HfSnO₄ (Pnc2) by PBE0@PBE => calculated smallest direct gap 5.227 eV
ordered AuCl₀.₅Br₀.₅ (I4₁md), (001)-plane biaxial strain: -3.6% by PBE => volume 29.1 Å³/atom
Hf2TiGeO8 (Cm), +1% biaxial strain in the (001) plane, other dimensions held by PBEsol => energy relative to the unstrained cell 2.900 meV/atom, mean in-plane stress, positive in tension 3.795 GPa
Zr₈CN₃ (C222), pressurized to 4 GPa by PBEsol => volume 15.9 Å³/atom
FePtNi (P3m1), -2% biaxial strain in the (0001) plane by LDA => density of states within about 0.2 eV of the Fermi level 0.882 states/eV per atom, mean Fermi velocity 3.887 10⁵ m/s, spin polarisation near the Fermi level -45.81 %, largest spin moment on one atom 2.616 μB
SbTe (P3̄m1) by rVV10 => lattice constant a 4.407 Å, lattice constant c 24.17 Å, density 6.110 g/cm³, mean distance to the nearest neighbour 3.080 Å [experimental value: a = 4.26, c = 23.9 Å (BiSe type)]
LiCaGaAs₂ (P3m1), biaxially strained by -3.6% in the (0001) plane, cell otherwise fixed by r²SCAN0 => calculated band gap 1.61 eV
lautite (CuAsS) (Pnma), +2% biaxial strain in the (001) plane, other dimensions held by r2SCAN => mean distance to the nearest neighbour 2.292 Å, shortest distance from Cu to its first shell of neighbours 2.308 Å, longest distance from Cu to its first shell of neighbours 2.419 Å
LaNiCdSi (Cmmm) by r2SCAN => density of states within about 0.2 eV of the Fermi level 0.631 states/eV per atom
InSb₃STe₂Se₃ (Cm), same cell size and shape as BiSb₃STe₂Se₃ by PBE (remark: doubtful) => density of states within about 0.2 eV of the Fermi level 0.069 states/eV per atom
GaAlP2 (Pmn21), +3% biaxial strain in the (001) plane by GFN1-xTB (tight binding) => energy relative to the unstrained cell 11.94 meV/atom, mean in-plane stress, positive in tension 2.821 GPa
TiHf2NbO8 (Cmmm), +2.4% biaxial strain in the (001) plane by PBEsol => lattice constant a 6.860 Å, lattice constant b 6.924 Å, lattice constant c 6.119 Å, density 7.149 g/cm³, mean distance to the nearest neighbour 2.035 Å, shortest distance from Hf to its first shell of neighbours 2.048 Å